Computed values

1. Ca$_2$TiSnSi$_2$O$_{10}$ (P$\bar{1}$, triclinic), Ca monovacancy (VCa): r²SCAN with HSE06 band edges (-2/-1) charge transition level above the VBM 1.83 eV, (-2/-1) charge transition level below the CBM 3.21 eV
2. γ-Si3N4 (Fd-3m), neutral Si vacancy, site 16d at 0.5 0.5 0.5, Si-rich: r2SCAN unrelaxed defect formation energy 10.88 eV, Δμ$_{tot}$ 0.0 Bohr magnetons
3. HP-clinoenstatite MgSiO$_3$, Mg self-interstitial (Mg$_{\mathrm{i}}$), in the growth that favours it most: r²SCAN with HSE06 band edges (remark: further charges may be stable) formation energy (charge +2, Fermi level at VBM) -3.42 eV, formation energy (charge +1, Fermi level at VBM) 1.24 eV, formation energy (charge 0, Fermi level at VBM) 5.13 eV
4. ZrSiSe (P4/nmm, tetragonal), dilute solid solution of manganese: r2SCAN (remark: it replaces Zr) enthalpy of dissolution per solute atom at saturation 1.20 eV, solute-induced volume change -2.1 Å³ per solute atom, impurity moment μ$_{imp}$ 3.9 Bohr magnetons
5. iron tin nitride (Fe$_7$SnN$_2$) (P4/mmm, tetragonal), (101) surface, top layer a half-occupied layer of FeSn, then Fe$_2$N: r2SCAN isotropic surface stress f (tensile positive) 1.1 N/m
6. wadeite (K$_2$ZrSi$_3$O$_9$), potassium-site thulium: r²SCAN with HSE06 band edges (remark: further charges may be stable) number of unpaired electrons outside 4f shells in charge state +2 0.00, number of unpaired electrons outside 4f shells in charge state +1 1, number of unpaired electrons outside 4f shells in charge state 0 0.00
7. barium zirconium titanium oxide (Ba$_8$ZrTi$_7$O$_{24}$) (I4mm, tetragonal), (100) surface, top layer ZrTi$_7$O$_{16}$, then Ba$_8$O$_8$, from the bulk band edges: r2SCAN conduction band minimum below the vacuum level 4.34 eV
8. strontium titanium oxide (Sr$_2$Ti$_6$O$_{13}$) (C2/m, monoclinic), (100) surface, top layer a half-occupied layer of O, then Sr: r²SCAN+U surface energy σ 0.89 J m⁻²